Computed values

| Compound | Symmetry | Case | Functional | Remark | Result |
|---|---|---|---|---|---|
| beta-Si3N4 | - | carbon-vacancy pair (C_N–V_N), first N site 3-coordinate by Si, mean 1.73 Å, second N site 3-coordinate by Si, mean 1.74 Å, spin-only moments 0 μB (charge 0) and 1 μB (charge -1) | HISS | one vibration describes it poorly; such values missed their lab check | Huang Rhys factor (charge 0, from the geometry of charge -1) 45; effective phonon energy (charge 0, along the 0/-1 configuration coordinate) 25 meV; Huang Rhys factor (charge -1, from the geometry of charge 0) 47; effective phonon energy (charge -1, along the 0/-1 configuration coordinate) 34 meV; emission width at 0 K (electron capture at charge 0) 0.55 eV; emission width at 0 K (hole capture at charge -1) 0.47 eV |
| cubic InP | F-43m, #216 | cadmium-hydrogen pair (Cd_In–H_i), charge 0, atom: P with 1 H at 1.41 Å and 3 In at 2.57 Å, 1.4 Å from the defect | PBEsol ΔSCF on r2SCAN geometries | such values missed their lab check, which had only other elements; one k-point can split like atoms by about 0.3 eV | core-level P 2p binding-energy shift (relative to the perfect crystal) 0.53 eV |
| amorphous Ga2O3 | - | O atom (bonded to 4 Ga; 3.72 Å from the defect) at interstitial H (charge +1; as a hydroxyl; nearest metals Ga at 2.5 Å, Ga at 2.5 Å, Ga at 2.6 Å, Ga at 2.8 Å and Ga at 2.8 Å) | HSE06 on r2SCAN geometries | such values missed their lab check; a learned potential made the glass | quadrupole coupling C_Q of ¹⁷O -3.39 MHz |
| Ir(111) with 8.8×10¹⁴ cm⁻² O adsorbed on the terrace | - | etch step *IrO2 + *O → IrO3(g) (the Ir is an adatom, and takes O from the terrace), 1.02 nm^2 surface supercell | transition-state theory on RPBE//r2SCAN+rVV10 | not checked against measurements; a higher saddle may lie on the way; its electronic state is in doubt | log10 of the rate constant of crossing the barrier in s⁻¹ (25 °C) 1.5; log10 of the rate constant of crossing the barrier in s⁻¹ (250 °C) 6.4; log10 of the rate constant of crossing the barrier in s⁻¹ (600 °C) 9.1 |
| orthorhombic Pmc2₁ MgZnO2 with Mo at 2.6×10²¹ cm⁻³ on 12.5% of Zn sites | - | ordered (non-random) alloy, ordered array of neutral dopants, undoped-host r2SCAN cell, site point group Cs, SOC off | LAK on r2SCAN geometries | not checked against measurements; the host is distorted throughout the cell; another form is close in energy, and other methods may prefer it; the valence band edge is ill-defined | mean energy of the second-lowest majority-spin Mo d level in the conduction band (above the valence band edge) 5.64 eV; bottom of the second-lowest majority-spin Mo d level in the conduction band (above the valence band edge) 4.51 eV; top of the second-lowest majority-spin Mo d level in the conduction band (above the valence band edge) 7.46 eV; filling of the second-lowest majority-spin Mo d level in the conduction band 0.0 %; share on Mo of the second-lowest majority-spin Mo d level in the conduction band 40 % |
| [Cr(C2O4)2(H2O)2]- (solvent: water) | - | octahedral, quartet, ligand bound by 4 carboxyl O; ligand, in any protonation state: oxalate | B3LYP-D4/C-PCM with 12 explicit outer waters | - | mean bond length from Cr to the ligand's carboxyl O 1.980 Å; mean bond length from Cr to water 2.003 Å; number of hydrogen bonds donated to the outer waters 4; number of hydrogen bonds accepted from the outer waters 5 |
| amorphous In-Zn oxide (In:Zn = 5:1) | - | O atom (neighbours Zn at 2.05 Å (which has 4 O), In at 2.09 Å (6 O), In at 2.09 Å (6 O), In at 2.19 Å (6 O)), defect-free, quenched sample 2, 1 eV broadening, energy scale calibrated to ZnO's measured peak | r2SCAN with half a core hole | not checked against measurements; a learned potential made the glass | peak cross-section of the O K-edge absorption (1st of 3 peaks) 1.14 Mb; peak cross-section of the O K-edge absorption (2nd of 3 peaks) 0.73 Mb; peak cross-section of the O K-edge absorption (3rd of 3 peaks) 0.75 Mb |
| gallium zinc oxide (amorphous, 1 Ga per 5 Zn) | - | Zn atom (bonded to 4 O; 3.00 Å from the defect) at an O vacancy (charge +2; the missing O was bonded to 4 Zn; nearest metals Zn at 2.1 Å, Zn at 2.4 Å, Zn at 2.5 Å, Zn at 2.5 Å and Zn at 3.0 Å) | HSE06 on r2SCAN geometries | such values missed their lab check; a learned potential made the glass | quadrupole coupling C_Q of ⁶⁷Zn 25.3 MHz |